Calculated properties

Compound & Case & Theory & Remark & Result \\
\hline
vertically stacked bilayer of ZrSSe over ZrS$_{2}$ (ZrSSe ordered Se-Zr-S from below) in AbC CbA stacking & sites lettered from the bottom, anions in capitals, strained to a common lattice & rev-vdW-DF2 & not checked against measurements & electrostatic potential jump from the vacuum below to the vacuum above 87.5 mV \\
a bilayer of HfSSe (Se-Hf-S from the bottom) on HfS2 midway between AbC AcB and AbC BaC stacking & sites lettered from the bottom, anions in capitals, strained to a common lattice & rev-vdW-DF2 & not checked against measurements & electrostatic potential jump from the vacuum below to the vacuum above 7.0 mV \\
a bilayer of PtSSe (Se-Pt-S from the bottom) on H-MoTe2 in AbA BaC stacking & sites lettered from the bottom, anions in capitals, strained to a common lattice & optB86b-vdW & not checked against measurements & electrostatic potential jump from the vacuum below to the vacuum above -851.9 mV; rigid-layer shear mode frequency 15.8 cm^-1; layer-breathing mode (LBM) frequency for rigid layers 26.5 cm^-1 \\
a bilayer of GaSe-type GaInS2 (S-Ga-In-S from the bottom) on SnSe2 midway between AbC AbbA and AbC BccB stacking & sites lettered from the bottom, anions in capitals, strained to a common lattice & rev-vdW-DF2 & not checked against measurements & electrostatic potential jump from the vacuum below to the vacuum above -232.9 mV \\
antiparallel bilayer of CdI$_{2}$-type ZnBr$_{2}$ on PtSe$_{2}$ with AbC BaC stacking & sites lettered from the bottom, anions in capitals, strained to a common lattice & optB86b-vdW & not checked against measurements & electrostatic potential jump from the vacuum below to the vacuum above 147.2 mV; rigid-layer shear mode frequency 13.4 cm^-1; layer-breathing mode (LBM) frequency for rigid layers 26.4 cm^-1 \\
AbbA BccB-stacked GaSe-type In$_{2}$SeTe bilayer, upper layer Te-In-In-Se and lower layer Se-In-In-Te from the bottom & sites lettered from the bottom, anions in capitals & rev-vdW-DF2 & not checked against measurements & electrostatic potential jump from the vacuum below to the vacuum above -37.7 mV; rigid-layer shear mode frequency 12.2 cm^-1; layer-breathing mode (LBM) frequency for rigid layers 21.1 cm^-1; atom-averaged electrostatic potential of the upper layer minus that of the lower layer -38.0 mV \\
PtSSe (Se-Pt-S from the bottom) on PtS$_{2}$ bilayer in AbC AbC stacking & sites lettered from the bottom, anions in capitals, strained to a common lattice & optB86b-vdW & not checked against measurements & electrostatic potential jump from the vacuum below to the vacuum above -467.9 mV; rigid-layer shear mode frequency 24.8 cm^-1; layer-breathing mode (LBM) frequency for rigid layers 24.5 cm^-1 \\
a bilayer of boron phosphide on WSSe (S-W-Se from the bottom) in AbA Ab stacking & sites lettered from the bottom, anions in capitals, strained to a common lattice & optB86b-vdW & not checked against measurements & electrostatic potential jump from the vacuum below to the vacuum above 790.1 mV \\
a bilayer of GaSe-type Ga2SSe (S-Ga-Ga-Se from the bottom) in AbbA CbbC stacking & sites lettered from the bottom, anions in capitals & optB86b-vdW & not checked against measurements & electrostatic potential jump from the vacuum below to the vacuum above 494.0 mV; rigid-layer shear mode frequency 14.9 cm^-1; layer-breathing mode (LBM) frequency for rigid layers 26.1 cm^-1 \\
ZrS$_{2}$ under SnSSe (Se-Sn-S from the bottom), AbC CaB-stacked bilayer & sites lettered from the bottom, anions in capitals, strained to a common lattice & rev-vdW-DF2 & not checked against measurements & electrostatic potential jump from the vacuum below to the vacuum above -173.4 mV \\
parallel bilayer of H-WTe2 on HfS2 midway between AbC AbA and AbC BcB stacking & sites lettered from the bottom, anions in capitals, strained to a common lattice & HSE06-D3(BJ) on r²SCAN+rVV10 geometries & not checked against measurements; rough, as the gap is nearly or fully closed & electrostatic potential jump from the vacuum below to the vacuum above 76.1 mV \\
a bilayer of MoSiGeN4 (N-Ge-N-Mo-N-Si-N from the bottom) on WSi2N4 in AbBcBbA AcCbCcA stacking & sites lettered from the bottom, anions in capitals, strained to a common lattice & HSE06-D3(BJ) on r²SCAN+rVV10 geometries & not checked against measurements & electrostatic potential jump from the vacuum below to the vacuum above 581.5 mV \\
a bilayer of ZrSSe (Se-Zr-S from the bottom) on HfSe2 in AbC BcA stacking & sites lettered from the bottom, anions in capitals, strained to a common lattice & rev-vdW-DF2 & not checked against measurements & electrostatic potential jump from the vacuum below to the vacuum above 18.4 mV; rigid-layer shear mode frequency 9.9 cm^-1; layer-breathing mode (LBM) frequency for rigid layers 30.4 cm^-1 \\
bilayer of GaSe-type GaInS2 (S-In-Ga-S from the bottom) on SnS2 in AbC BaaB stacking & sites lettered from the bottom, anions in capitals, strained to a common lattice & HSE06-D3(BJ) on r²SCAN+rVV10 geometries & not checked against measurements & electrostatic potential jump from the vacuum below to the vacuum above 444.9 mV \\
monolayer ZrSSe on monolayer PtSe$_{2}$, Se-Zr-S from the bottom, in the stacking halfway between AbC AcB and AbC BaC & sites lettered from the bottom, anions in capitals, strained to a common lattice & HSE06-D3(BJ) on r²SCAN+rVV10 geometries & not checked against measurements & electrostatic potential jump from the vacuum below to the vacuum above 63.3 mV \\